Relaxed structures from a DFT study of these cases:
- a 2-atom Ta cluster on Si(111), with one H on each top Si atom
- a single Ta adatom on Si(111), with one H on each top Si atom
- a 3-atom Ta cluster on Si(111), with one H on each top Si atom

They can include metastable forms and reference structures, such as a clean host or a free molecule. Learned potentials proposed many of the starting structures, and made any amorphous part.

A slab (H18Si54Ta, net moment 1 μB), relaxed in r2SCAN+rVV10 with the first 27 atoms held:
73
Lattice="11.531 0 0 -5.7655 9.9861 0 0 0 28.5" pbc="T T F"
H 1.922 1.11 2
H 5.766 1.11 2
H 9.609 1.11 2
H 0 4.438 2
H 3.844 4.438 2
H 7.687 4.438 2
H -1.922 7.767 2
H 1.922 7.767 2
H 5.766 7.767 2
Si 1.922 1.11 3.496
Si 5.766 1.11 3.496
Si 9.609 1.11 3.496
Si 0 4.438 3.496
Si 3.844 4.438 3.496
Si 7.687 4.438 3.496
Si -1.922 7.767 3.496
Si 1.922 7.767 3.496
Si 5.766 7.767 3.496
Si 0 0 4.28
Si 3.844 0 4.28
Si 7.687 0 4.28
Si -1.922 3.329 4.28
Si 1.922 3.329 4.28
Si 5.766 3.329 4.28
Si -3.844 6.657 4.28
Si 0 6.657 4.28
Si 3.844 6.657 4.28
Si 3.842 0.003 6.627
Si -1.923 3.329 6.629
Si 1.924 3.328 6.628
Si 5.767 3.329 6.633
Si -3.842 6.655 6.63
Si -0.005 6.655 6.613
Si 3.843 6.655 6.633
Si 1.92 9.984 6.63
Si 5.766 9.983 6.639
Si 0 2.224 7.415
Si 3.845 2.22 7.422
Si 7.689 2.216 7.418
Si -1.915 5.549 7.405
Si 5.768 5.548 7.421
Si 1.909 5.551 7.395
Si -3.838 8.873 7.419
Si -0.005 8.867 7.39
Si 3.839 8.872 7.429
Si -1.895 5.565 9.735
Si 1.905 5.558 9.727
Si 0 8.845 9.716
Si 0.007 2.203 9.773
Si 3.86 2.225 9.777
Si 7.684 2.223 9.772
Si 5.781 5.537 9.774
Si -3.849 8.894 9.776
Si 3.883 8.891 9.795
Si 1.94 1.123 10.548
Si 5.775 1.073 10.52
Si 7.727 4.446 10.531
Si 3.832 4.455 10.528
Si 9.603 1.126 10.553
Si 5.787 7.749 10.552
Si -1.964 7.794 10.627
Si 1.978 7.794 10.556
Si 0.021 4.362 10.65
Ta -0.008 6.646 11.528
H 1.925 1.118 12.042
H 5.78 1.051 12.016
H 9.612 1.132 12.047
H 7.734 4.449 12.025
H 3.819 4.463 12.022
H 5.792 7.757 12.046
H -0.918 6.03 12.931
H 0.636 7.775 12.985
H 0.101 7.241 13.345

A slab (H18Si54Ta, net moment 0.5 μB), relaxed in PBEsol with the first 27 atoms held:
73
Lattice="11.531 0 0 -5.7655 9.9861 0 0 0 28.5" pbc="T T F"
H 1.922 1.11 2
H 5.766 1.11 2
H 9.609 1.11 2
H 0 4.438 2
H 3.844 4.438 2
H 7.687 4.438 2
H -1.922 7.767 2
H 1.922 7.767 2
H 5.766 7.767 2
Si 1.922 1.11 3.496
Si 5.766 1.11 3.496
Si 9.609 1.11 3.496
Si 0 4.438 3.496
Si 3.844 4.438 3.496
Si 7.687 4.438 3.496
Si -1.922 7.767 3.496
Si 1.922 7.767 3.496
Si 5.766 7.767 3.496
Si 0 0 4.28
Si 3.844 0 4.28
Si 7.687 0 4.28
Si -1.922 3.329 4.28
Si 1.922 3.329 4.28
Si 5.766 3.329 4.28
Si -3.844 6.657 4.28
Si 0 6.657 4.28
Si 3.844 6.657 4.28
Si 3.844 0.009 6.62
Si 7.685 -0.001 6.63
Si -1.924 3.333 6.626
Si 1.928 3.326 6.622
Si 5.769 3.329 6.629
Si -0.009 6.656 6.613
Si 3.842 6.654 6.631
Si 7.689 6.652 6.626
Si 5.761 9.983 6.634
Si 0.002 2.228 7.399
Si 3.849 2.223 7.415
Si 7.691 2.218 7.414
Si -1.917 5.55 7.41
Si 1.908 5.547 7.383
Si 5.768 5.548 7.414
Si -3.835 8.873 7.396
Si -0.008 8.87 7.383
Si 3.837 8.871 7.426
Si -1.892 5.554 9.741
Si 1.905 5.552 9.71
Si -3.843 8.892 9.745
Si -0.004 8.855 9.707
Si 0.02 2.204 9.75
Si 3.871 2.229 9.767
Si 7.686 2.23 9.764
Si 5.784 5.53 9.764
Si 3.904 8.906 9.79
Si 1.955 1.121 10.525
Si 5.781 1.075 10.51
Si 9.612 1.143 10.541
Si 3.831 4.458 10.513
Si 7.732 4.453 10.528
Si 5.802 7.742 10.537
Si 1.988 7.797 10.499
Si 0.034 4.353 10.674
Si -1.97 7.81 10.652
Ta -0.004 6.658 11.449
H 1.93 1.106 12.031
H 5.785 1.055 12.017
H 9.632 1.148 12.047
H 3.814 4.469 12.02
H 7.729 4.452 12.034
H 5.817 7.76 12.043
H -0.928 6.076 12.863
H 0.878 7.588 12.882
H 0.243 7.108 13.263

A slab (H18Si54Ta, net moment 1 μB), relaxed in rev-vdW-DF2 with the first 27 atoms held:
73
Lattice="11.531 0 0 -5.7655 9.9861 0 0 0 28.5" pbc="T T F"
H 1.922 1.11 2
H 5.766 1.11 2
H 9.609 1.11 2
H 0 4.438 2
H 3.844 4.438 2
H 7.687 4.438 2
H -1.922 7.767 2
H 1.922 7.767 2
H 5.766 7.767 2
Si 1.922 1.11 3.496
Si 5.766 1.11 3.496
Si 9.609 1.11 3.496
Si 0 4.438 3.496
Si 3.844 4.438 3.496
Si 7.687 4.438 3.496
Si -1.922 7.767 3.496
Si 1.922 7.767 3.496
Si 5.766 7.767 3.496
Si 0 0 4.28
Si 3.844 0 4.28
Si 7.687 0 4.28
Si -1.922 3.329 4.28
Si 1.922 3.329 4.28
Si 5.766 3.329 4.28
Si -3.844 6.657 4.28
Si 0 6.657 4.28
Si 3.844 6.657 4.28
Si 3.842 0.006 6.633
Si 7.685 0 6.64
Si -1.923 3.332 6.636
Si 1.926 3.329 6.635
Si 5.768 3.33 6.64
Si -3.841 6.653 6.638
Si -0.005 6.656 6.62
Si 3.842 6.654 6.642
Si 5.764 9.983 6.645
Si 0 2.225 7.424
Si 3.846 2.221 7.438
Si 7.691 2.219 7.436
Si 5.768 5.549 7.438
Si -1.913 5.552 7.426
Si 1.907 5.55 7.412
Si -3.837 8.873 7.428
Si -0.008 8.867 7.404
Si 3.838 8.872 7.443
Si -0.002 8.842 9.736
Si 0.008 2.205 9.787
Si 3.863 2.228 9.801
Si 7.684 2.227 9.797
Si 5.786 5.537 9.799
Si -1.885 5.568 9.764
Si 1.901 5.555 9.752
Si -3.849 8.899 9.79
Si 3.891 8.897 9.816
Si 5.776 1.071 10.549
Si 1.942 1.127 10.575
Si 9.606 1.131 10.581
Si 3.833 4.459 10.558
Si 7.734 4.452 10.565
Si 5.792 7.749 10.582
Si 1.986 7.796 10.582
Si 0.027 4.351 10.713
Si -1.974 7.803 10.682
Ta -0.007 6.651 11.565
H 5.779 1.048 12.055
H 1.924 1.116 12.08
H 9.621 1.134 12.087
H 3.821 4.465 12.064
H 7.735 4.452 12.07
H 5.799 7.762 12.087
H -0.925 6.045 12.985
H 0.728 7.743 13.026
H 0.187 7.213 13.398
